compound	method	remark	segregation energy referenced to the identical defect in bulk RhAl (negative values favor segregation) [eV]
interstitial F diffusion along the Σ3 (112)[1-10] symmetric tilt boundary of CsCl-type RhAl	r²SCAN	not checked against measurements	-1.49